Calculated properties

| Formula | Space group | System | Method | DOS within ~0.4 eV of EF [states/eV per atom] |
|---|---|---|---|---|
| Cu3SbSe4 | Pmn2_1 | neutral V_{Cu} (site 2 of 2), 32-atom host supercell | PBEsol+D3(BJ) | 0.405 |